DFT results

Compound; Space group; Case; Theory; Remark; Result
PbGe5; P63mc; -; r²SCAN+SOC; -; DOS within ~0.4 eV of EF 0.146 states/eV per atom
tetragonal AgZnCa₄; I422; -; r2SCAN; -; "DOS within ~0.4 eV of EF 0.759 states/eV per atom; highest Gamma-point phonon wavenumber of the calculated cell 178.6 cm-1"
ZrV2N3; P4/nmm; -; PBEsol; -; DOS within ~0.4 eV of EF 0.709 states/eV per atom
orthorhombic Co₆TiZr₂Sc₃; Cmmm; under biaxial strain of -2.4% in the (001) plane; r2SCAN; doubtful; "DOS within ~0.4 eV of EF 0.410 states/eV per atom; spin polarisation of the electronic states near the Fermi level 50.20 %; largest atomic spin magnetic moment 1.220 μ_B; E_strain 15.01 meV per atom; mean in-plane stress (negative in compression) -6.740 GPa"
monoclinic Pt₂TaS₃Te₃; Cm; -; rVV10; -; "DOS within ~0.4 eV of EF 0.470 states/eV per atom; shear modulus (VRH average) 19.65 GPa; aggregate Young's modulus Y (VRH) 51.28 GPa; highest Gamma-point phonon wavenumber of the calculated cell 357.8 cm-1; ν_VRH 0.305"
tetragonal Ti₂NbZrGe₂; I4mm; -; HSE06; -; "DOS within ~0.4 eV of EF 0.602 states/eV per atom; highest Gamma-point phonon wavenumber of the calculated cell 367.7 cm-1; ΔE_mix vs. I4/mmm NbTiGe and I4/mmm ZrTiGe -2.257 meV per atom"
Co2NiCu3Sn6; R-3; at 4 GPa; PBEsol; -; DOS within ~0.4 eV of EF 0.535 states/eV per atom
tetragonal CoMnSi₂; P4/mmm; -; PBEsol; -; DOS within ~0.4 eV of EF 0.379 states/eV per atom
orthorhombic ordered BaYAs₀.₅P₀.₅; Imma; lattice fixed to that of Ba₂Sc₂AsP; r²SCAN+rVV10; -; DOS within ~0.4 eV of EF 0.805 states/eV per atom
trigonal Ir₆CoFe₂; P3̄1m; -; r2SCAN; -; "DOS within ~0.4 eV of EF 0.881 states/eV per atom; spin polarisation of the electronic states near the Fermi level -2.83 %; highest Gamma-point phonon wavenumber of the calculated cell 288.4 cm-1; largest atomic spin magnetic moment 3.123 μ_B; ΔE_mix vs. P3̄m1 FeIr₂ and P3̄m1 CoIr₂ -19.33 meV per atom"
tetragonal CoYC; P4₂/mmc; -; r2SCAN; -; "DOS within ~0.4 eV of EF 0.465 states/eV per atom; spin polarisation of the electronic states near the Fermi level -24.12 %; largest atomic spin magnetic moment 1.168 μ_B"
ScGa; P21/m; -; r2SCAN; -; DOS within ~0.4 eV of EF 0.697 states/eV per atom
monoclinic Bi₃CaSr; C2/c; -; rev-vdW-DF2; -; DOS within ~0.4 eV of EF 0.413 states/eV per atom
monoclinic Mo₅Ti; P2/m; -; r²SCAN+SOC; -; DOS within ~0.4 eV of EF 0.497 states/eV per atom
SrCa3Ni4C4; I-42m; -; v2-sregTM; -; DOS within ~0.4 eV of EF 0.431 states/eV per atom
monoclinic nickel diphosphide; P2₁/c; -; SCAN; -; DOS within ~0.4 eV of EF 0.198 states/eV per atom
orthorhombic TiGeTe₄; P2₁2₁2; -; HSE06; -; DOS within ~0.4 eV of EF 0.359 states/eV per atom
monoclinic Sr₂N₂Cl; C2/c; -; LDA; -; DOS within ~0.4 eV of EF 0.414 states/eV per atom
trigonal Mo₃TiS₅Se₃; P3m1; lattice fixed to that of TiSn₃S₅Se₃; optPBE-vdW; -; "DOS within ~0.4 eV of EF 0.791 states/eV per atom; spin polarisation of the electronic states near the Fermi level 31.53 %; largest atomic spin magnetic moment 1.809 μ_B"
rhombohedral Sn₃Zn₅Se₈; R3̄m; -; HSE06; -; DOS within ~0.4 eV of EF 0.108 states/eV per atom
tetragonal Ru₂W₂V₃Ta₅; I4mm; -; r²SCAN+SOC; -; "DOS within ~0.4 eV of EF 0.624 states/eV per atom; ΔE_mix vs. P4/mmm Ta₄WRu and P4/mmm V₄WRu 46.35 meV per atom"
monoclinic Sc₂SbS; C2/m; -; r²SCAN+SOC; -; DOS within ~0.4 eV of EF 0.451 states/eV per atom
Zn3AgAl2; Pm; -; PBEsol+D3(BJ); -; DOS within ~0.4 eV of EF 0.298 states/eV per atom
monoclinic ZnRh₂Ba; C2/m; -; r²SCAN+SOC; -; DOS within ~0.4 eV of EF 0.691 states/eV per atom
orthorhombic Sn₂GaPtBa; Fmm2; -; PBEsol; -; DOS within ~0.4 eV of EF 0.360 states/eV per atom
monoclinic Nb₃TiS₈; C2/m; -; HISS; -; DOS within ~0.4 eV of EF 0.358 states/eV per atom
Nb3Te; Pm-3n; -; WC; -; DOS within ~0.4 eV of EF 0.530 states/eV per atom
rhombohedral NiFe₃Ta₂; R3̄m; -; PBEsol; -; "DOS within ~0.4 eV of EF 1.067 states/eV per atom; spin polarisation of the electronic states near the Fermi level 6.89 %; shear modulus (VRH average) 130.3 GPa; aggregate Young's modulus Y (VRH) 333.5 GPa; elastic constant C11 457.7 GPa; elastic constant C12 178.2 GPa"
hexagonal zirconium monoxide; -; -; optB88-vdW; -; DOS within ~0.4 eV of EF 0.097 states/eV per atom
Sc2MoGa3; R-3m; -; HSE06; -; "DOS within ~0.4 eV of EF 0.487 states/eV per atom; shear modulus (VRH average) 71.57 GPa; aggregate Young's modulus Y (VRH) 178.6 GPa; elastic constant C11 191.9 GPa; elastic constant C12 71.17 GPa; elastic constant C13 73.43 GPa"
trigonal Al₈YCa₃; P3m1; -; vdW-DF-C09; -; DOS within ~0.4 eV of EF 0.526 states/eV per atom
orthorhombic ordered LaZn₀.₅Hg₂.₅Si; Amm2; -; AM05; -; DOS within ~0.4 eV of EF 0.340 states/eV per atom